First-principles data

Compound & Space group & Theory & E$_{form}$ [eV per atom] \\
\hline
Y$_{3}$CBi & Cmcm & r²SCAN & -0.71 \\
GdCo3ZnB & P6/mmm & r²SCAN & -0.27 \\
YbBr$_{2}$ & Pbcn & r²SCAN & -2.18 \\
Ga$_{3}$Se$_{2}$S$_{2}$ & C2/m & r²SCAN & -0.54 \\
Sc5Bi2 & Cmcm & r²SCAN+rVV10 & -0.56 \\
Ga$_{7}$Pb$_{2}$ & P$\bar{3}$1m & r²SCAN & 0.21 \\
CdIn$_{2}$Se$_{4}$ & I$\bar{4}$2m & r²SCAN+rVV10 & -0.71 \\
CuAu-type AgInS$_{2}$ & - & r²SCAN+rVV10 & -0.54 \\
ZnBeO$_{2}$ & I$\bar{4}$2d & vdW-DF3-opt2 & -2.23 \\
Y$_{2}$AlSi$_{2}$ & Immm & r²SCAN & -0.78 \\
BaCu$_{2}$GeS$_{4}$ & P3$_{1}$21 & r²SCAN & -0.97 \\
Zr$_{10}$Sn$_{3}$Bi$_{3}$ & P$\bar{6}$2m & r²SCAN & -0.53 \\